- wurtzite-type Al₀.₇₅Sc₀.₂₅N with magnesium substituted on 2.08% and zirconium on 2.08% of the cation sites, 0 GPa, Al₃₄Sc₁₂ZrMgN₄₈ quasirandom supercell, single configuration: GGA-PBEsol (remark: the same calculation in r2SCAN+rVV10 missed its lab check) thickness-extensional coupling factor squared, k_t² 18.5 %
- HfN in #225, randomly distributed Hf vacancies, 2.9 defects per 100 lattice sites, i.e. 6% of the Hf sublattice, static lattice, directionally averaged: PBEsol + Kubo-Greenwood (remark: not checked against measurements) ρ_res 15.2 micro-ohm cm, ρ_res/c (c = defect concentration) 5.3 μΩ cm per % of sites
- amorphous Ga2O3, Ga atom (bonded to 6 O; to 5 O without the defect; 3.87 Å from the defect) at an O vacancy holding one H (charge +1; as H on metal; the missing O was bonded to 3 Ga; nearest metals Ga at 1.7 Å, Ga at 2.0 Å, Ga at 2.0 Å, Ga at 2.9 Å and Ga at 3.1 Å): HSE06 on r2SCAN geometries (remark: such values missed their lab check; a learned potential made the glass) nuclear quadrupole coupling constant C_Q of ⁷¹Ga 27.4 MHz
- the reaction CH2C(CH)OH* → CH2COH* + CH* on Ir(111): rev-vdW-DF2 r‡(C–C), breaking bond 1.85 Å, imaginary frequency of the transition state (magnitude, rigid slab) 452 1/cm, net Bader charge on the adsorbate in the activated complex -0.30 e, E_ZPE(TS) − E_ZPE(IS) -0.07 eV
- a-SiO₂ with an OH site density of 4.1 sites/nm², reaction O-H* + HfCl4 → O-HfCl3* + HCl at a full inhibitor layer of methanesulfonic acid (bound by MeSO3H + OH* → CH3SO3* + H2O; 3.4 per nm²), less one molecule per cell,, 1.45 nm² surface unit cell, gas-phase pressure of 10 Pa: transition-state theory on rev-vdW-DF2//r2SCAN+rVV10 (remark: not checked against measurements; one patch of a glass that a learned potential made; the slab has a lower form; with estimated vibrations) base-10 logarithm of the per-site net rate in s⁻¹ at 150 °C, assuming no competing reactions 0.7, base-10 logarithm of the per-site net rate in s⁻¹ at 250 °C, assuming no competing reactions 0.4, base-10 logarithm of the per-site net rate in s⁻¹ at 350 °C, assuming no competing reactions 0.2
- amorphous In-Ga-Zn oxide (In:Ga:Zn = 3:1:2), O atom (bonded to 1 In, 1 Ga and 1 Zn; 3.67 Å from the defect) at an O vacancy (charge 0; the missing O was bonded to 2 In and 1 Ga; nearest metals In at 1.5 Å, In at 1.6 Å, Ga at 2.9 Å, Ga at 3.1 Å and In at 3.4 Å): LAK on r2SCAN geometries (remark: such values missed their lab check; a learned potential made the glass; it may ionize in a larger cell; includes a lasting rearrangement of the glass) ¹⁷O quadrupole coupling constant (C_Q) 4.37 MHz
- amorphous In-Ga-Zn oxide (In:Ga:Zn = 3:1:1), O atom (neighbours Ga at 1.91 Å (which has 5 O), Zn at 1.98 Å (4 O), Zn at 2.06 Å (5 O), In at 2.08 Å (6 O); 3.38 Å from the defect) at an O vacancy (charge 0; the missing O was bonded to 2 In and 1 Zn; nearest metals In at 1.7 Å, Zn at 1.8 Å, In at 1.9 Å, In at 3.3 Å and Zn at 3.3 Å), 1 eV broadening, energy scale calibrated to ZnO's measured peak: LAK with a full core hole on r2SCAN geometries (remark: such values missed their lab check; a learned potential made the glass; it may ionize in a larger cell; includes a lasting rearrangement of the glass) oxygen K-edge photoabsorption onset (defined by σ reaching 0.25 Mb) 532.46 eV, O K-edge XAS intensity-weighted average energy (IWAE, 528–548 eV) 538.67 eV, oxygen K-edge absorption peak energy (1st of 2 peaks) 535.4 eV, energy of the 2nd of 2 peaks in the O K-edge XANES 537.3 eV
- amorphous gallium-zinc oxide (1:2 Ga:Zn), Zn atom (bonded to 4 O; 3.69 Å from the defect) at an O vacancy (charge 0; the missing O was bonded to 4 Zn; nearest metals Zn at 1.5 Å, Zn at 1.5 Å, Zn at 1.8 Å, Ga at 2.9 Å and Zn at 3.0 Å): r2SCAN meta-GGA (remark: such values missed their lab check; a learned potential made the glass; the sign means little, as η is near 1) ⁶⁷Zn quadrupolar coupling constant C_Q 22.3 MHz, quadrupole asymmetry parameter η 0.95
- bare GaAs(110), etch step (*AsF)(*F)GaF2 → the surface without it + GaF3(g) (GaF3 leaving; once the site has reacted with 3 F2), 1.35 nm² cell: r2SCAN+rVV10 (remark: not checked against measurements) energy change of reaction through to fully separated products 1.58 eV
- the reaction Al(CH3)2Cl* → Al(CH3)2* + Cl* on Rh(211): RPBE//rev-vdW-DF2 (remark: this method puts whole depositions too far uphill) Δ_rE for separately adsorbed species -0.25 eV
- 4H-SiC in #186, Ru_{C} center, 4H phase, k-type C position, uncharged, defect conc. 1E20/cm3: PBEsol (partly with r2SCAN force constants) + T-matrix and Boltzmann transport (remark: the same calculation in r2SCAN missed its lab check; from a small supercell, whose images affect the defect strongly) mean defect scattering rate of 2 THz phonons 300 ns⁻¹, mean defect scattering rate of 3 THz phonons 530 ns⁻¹, mean defect scattering rate of 4 THz phonons 32 ns⁻¹, mean defect scattering rate of 6 THz phonons 42 ns⁻¹, mean defect scattering rate of 8 THz phonons 130 ns⁻¹, mean defect scattering rate of 12 THz phonons 120 ns⁻¹
- amorphous InGaZnO₄ quenched at 3 K/ps, Ga atom (with a share of the trapped electrons; neighbours O at 1.90, 1.94 and 1.97 Å; nearest metal In at 2.71 Å; 1.58 Å from the defect) at an O vacancy holding one H (charge -1; as H on metal; the missing O was bonded to 1 In and 2 Ga; nearest metals Ga at 1.6 Å, In at 1.6 Å, Ga at 2.2 Å, In at 3.1 Å and Ga at 3.6 Å): r2SCAN ΔSCF (remark: not checked against measurements; a learned potential made the glass; metals trap two of the electrons, and in HSE06 such forms are almost never as stable as charge +1; without the cell's charged background, about 0.2 eV higher per unit of positive charge) Ga 2p core-level shift (CLS) from the mean Ga binding energy in the pristine film -0.45 eV
- the reaction CH3C(CH3)N* → CH3C(CH2)N* + H* on Al/Ni-terminated NiAl(110): RPBE//rev-vdW-DF2 (remark: not checked against measurements) Δ_rE for separately adsorbed species 0.52 eV
- SiHBr₂ → SiBr₂ + H (gas phase): CCSD(T)//ωB97X-D3(BJ) (remark: not checked against measurements) D_0 2.01 eV
- polar orthorhombic (Pca21) HfO2 with Er on 6.25% of the cation sites and compensating vacancies on 1.56% of the O sites, (111) film at -2% biaxial strain, one quasi-random Hf30Er2O63 cell: DFT-LDA (remark: not checked against measurements) a-axis length 5.144 Å, lattice constant b 4.957 Å, c 5.003 Å
- an isolated pair of neutral Ru atoms, lowest electronic state found, head-on collision, by centre-of-mass energy: scalar-relativistic r2SCAN (remark: not checked against measurements) closest-approach distance at 1000 eV 0.686 Å, closest-approach distance at 3000 eV 0.4876 Å